an O vacancy near the interface of HfO2/SiO2 on Si(001) (model 2), 0.3 Å into the amorphous HfO2 from interface 3, the second interface of SiO2 with HfO2, at a site bonded to 3 Hf
functional: HSE06
remark: one site in one model; this method missed its lab check
isotropic Hf-177 hyperfine coupling constant of the atom with the largest spin density, charge state +1: 220.8 MHz

V_O with 2 added H near the m-HfO2(001)/a-SiO2 interface, 2.5 Å from interface 1, on the monoclinic HfO2 side
functional: HSE06
remark: one site in one model; this method missed its lab check
isotropic Hf-177 hyperfine coupling constant of the atom with the largest spin density, charge state -1: 184.4 MHz